DFT results

LaCoNi4 [Cmmm] / DFT (r2SCAN) (remark: doubtful: it includes the strain energy of another functional's geometry) / enthalpy of mixing ΔH_mix from the P6/mmm end members LaNi5 and LaCo5: 5.495 meV per atom